Task: estimate the DFT-HSE06 result for Sn in place of Ga at the interface of Au(001) on GaAs(001) (1.56×10¹⁴ per cm²) (remark: a coarse k-mesh; a lone dopant may differ; an idealized interface; the same calculation in r2SCAN failed its lab check on Si and Ge).
Answer: change in n-type Schottky barrier height (doped − undoped) -0.16 eV

Task: estimate the DFT-HSE06 result for indium replacing silicon at the interface of C54 TiSi₂(311) on Si(111) (impurity sheet density 1.3×10¹⁴ cm⁻²) (remark: an idealized interface; the same calculation in r2SCAN failed its lab check).
Answer: change in n-type Schottky barrier height (doped − undoped) 0.08 eV

Q: What does DFT-HSE06 give for Al_Si substitutional impurity at the Sc₃Si₅(112̄0)∥Si(001) interface (impurity sheet density 1.12×10¹⁴ cm⁻²) (remark: a nearly equal site gives another shift; an idealized interface; the same calculation in r2SCAN failed its lab check)?
A: The change in n-type Schottky barrier height (doped − undoped) is 0.20 eV.

Q: What does DFT-r2SCAN give for substitutional Mo on the Co site at the CoSi₂(110)/Si(110) interface (impurity sheet density 1.59×10¹⁴ cm⁻²) (remark: another sort of site lies lower; an idealized interface; this method failed its lab check)?
A: The change in n-type Schottky barrier height (doped − undoped) is -0.04 eV.

Q: What does DFT-r2SCAN give for Se_Si substitutional impurity at the TiSi(010)∥Si(110) interface (impurity sheet density 1.59×10¹⁴ cm⁻²) (remark: an idealized interface; this method failed its lab check)?
A: The change in n-type Schottky barrier height (doped − undoped) is -0.08 eV.

Q: What does DFT-HSE06 give for substitutional P on the Si site at the TiC(111)/4H-SiC(0001̄) interface (impurity sheet density 3.05×10¹⁴ cm⁻²) (remark: a nearly equal site gives another shift; the Fermi level reaches a band edge; an idealized interface; the same calculation in r2SCAN failed its lab check on Si and Ge)?
A: The change in n-type Schottky barrier height (doped − undoped) is -0.48 eV.

Task: estimate the DFT-r2SCAN result for Ti in place of Co at the interface of CoSi2(001) on Si(001), sevenfold (1.69×10¹⁴ per cm²) (remark: another sort of site lies lower; a lone dopant may differ; an idealized interface; this method failed its lab check).
Answer: change in n-type Schottky barrier height (doped − undoped) -0.15 eV

Q: What does DFT-HSE06 give for As_Si at the Al(001)/Si(001) interface (impurity sheet density 1.69×10¹⁴ cm⁻²) (remark: a lone dopant may differ; an idealized interface; the same calculation in r2SCAN failed its lab check)?
A: The change in n-type Schottky barrier height (doped − undoped) is -0.14 eV.